hexagonal pentatantalum trisilicide (space group P6$_3$/mcm), Mo$_{\mathrm{Ta}}$ defect (8-fold site), site fraction 1/20 by PBEsol -> substitution energy -0.02 eV
tantalum mononitride (TaN) (space group P6$_3$/mmc), P$_{\mathrm{N}}$ defect, site fraction 1/18 by r2SCAN -> substitution energy 4.18 eV
2H-tungsten diselenide, S$_{\mathrm{Se}}$ defect, site fraction 1/16 by rVV10 (remark: doubtful: it includes the strain energy of another functional's geometry) -> substitution energy -0.66 eV
In$_2$Ga$_3$AlN$_6$ (space group P3m1), C$_{\mathrm{N}}$ defect (site 6 of 6), site fraction 1/24 by MACE-MPA-0 (machine-learned potential) -> substitution energy 2.53 eV